DFT results

PBEsol on HSE06 geometries predicts that Si on Al's site next to Zr on Al's site in wurtzite AlN (space group P63mc) (charge 0, spin 1, about C1 symmetry, nucleus: Al with 4 N at 1.87 to 1.92 Å, 2.88 Å from the atom with the most spin) has a ²⁷Al C_Q of -2.25 MHz and a local spin population from Voronoi analysis of 0.057 electrons.